With r2SCAN+U, we obtain for Na4Ti2Ta2O11 (R-3m) a density of 4.88 g/cc and an energy relative to competing phases of 92 meV per atom. Calculations on LuSeF (Pnma, no. 62) with r2SCAN+rVV10 yield a density of 7.56 g/cc, an energy relative to competing phases of 2 meV per atom and an E_coh per atom of 5.87 eV/atom.